DFT results

DFT (LDA) gives fluorite-type cobalt disilicide (-2% biaxial strain in the (001) plane) a lowest optical phonon at the zone centre (negative if imaginary) of 328.2 cm⁻¹.
DFT-PBE predicts that rhombohedral LiBiO3 (lithium bismuthate) (R-3c) (remark: without LO-TO splitting) has a highest zone-center phonon of 586 cm⁻¹.
GLLB-SC predicts that monoclinic SnHfS3O (Cm) (+1.2% uniaxial strain along [010]) has a theoretical band gap of 1.46 eV.
DFT-PBEsol gives orthorhombic Zr3HfO8 (Immm) a hole mass (harmonic mean over directions) of 1.918 m_e.
PET-OMat-S (machine-learned potential) gives orthorhombic Al4PSb3 (Pmm2) (+2% biaxial strain in the (001) plane, other dimensions held) a lowest optical phonon at the zone centre (negative if imaginary) of 62.74 cm⁻¹.
SevenNet-0 (machine-learned potential) predicts that rhombohedral Sn3TiTe8 (R-3m) (remark: without LO-TO splitting) has a highest zone-center phonon of 161 cm⁻¹.
DFT-PBEsol predicts that monoclinic Pd2TeSe3 (P21) has a shortest distance from Se to its first shell of neighbours of 2.546 Å and a longest distance from Se to its first shell of neighbours of 2.661 Å.
DFT (LDA) gives AlGaP2 (P-4m2) (-2.25% uniaxial strain along [110], other dimensions held) an energy relative to the unstrained cell of 4.303 meV/atom and a uniaxial stress, positive in tension of -3.079 GPa.
DFT-PBE predicts that Ti4VCN4 (R3m) has a formation energy of -1.43 eV per atom.
WC gives rock-salt TiN (Fm-3m) a density of states within about 0.2 eV of the Fermi level of 0.405 states/eV per atom and a mean Fermi velocity of 7.295 10⁵ m/s.
DFT-r2SCAN predicts that cubic CoPtSi (F-43m) has a volume of 13.6 Å³ per atom.
DFT (LDA) predicts that ZrTiO4 (I-4m2) (-1% biaxial strain in the (001) plane) has an energy relative to the unstrained cell of 2.274 meV/atom and a mean in-plane stress, positive in tension of -2.763 GPa.
PET-OMAD-S (machine-learned potential) gives tetragonal NbTaCu6S8 (P-42m) an elastic constant C44 of 18.32 GPa.
DFT (LDA) predicts that monoclinic ReMo2S6 (Cm) (-4.5% biaxial strain in the (001) plane) has a density of states within about 0.2 eV of the Fermi level of 0.304 states/eV per atom.
DFT-PBEsol predicts that orthorhombic Al3GaAs4 (Amm2) (-1.5% uniaxial strain along [100]) (remark: doubtful: the k-mesh, or the interpolation on it, may be too coarse) has a static dielectric constant of 12.4.
DFT-PBEsol gives monoclinic Cu5Na3O4 (Cm) (-2.4% biaxial strain in the (001) plane, other dimensions held) a mean distance to the nearest neighbour of 1.919 Å, a shortest distance from O to its first shell of neighbours of 1.773 Å and a longest distance from O to its first shell of neighbours of 1.843 Å.